Crystal	Space group	Case	Theory	Volume [Å³/atom]
gold copper aluminum telluride Au2CuAlTe4	Aem2	at p = 0.5 GPa	PBEsol	27.8